We ran r²SCAN on HSE06 geometries on a Na atom occupying a Mg lattice site adjacent to a Li atom occupying a Mg lattice site in MgO (magnesium oxide) (charge -1, spin 1/2, about Cs symmetry, nucleus: Mg with 6 O at 2.03 to 2.14 Å, 2.03 Å from the atom with the most spin) (remark: HSE06, which gave the structure, may spread the hole too far; the isotropic part lacks core polarization) and found that its isotropic ²⁵Mg hyperfine coupling a is 2.91 MHz and its axial ²⁵Mg hyperfine coupling b (A∥ = a + 2b) is -0.30 MHz.